Task: estimate the PBEsol result for B substituted on the Si site at the CoSi2 (fluorite) Σ9 (221)[1-10] symmetric tilt boundary (0.79 at/nm² of solute) (remark: not checked against measurements).
Answer: segregation energy at the most favorable site relative to the corresponding bulk CoSi2 site, negative if segregating -1.19 eV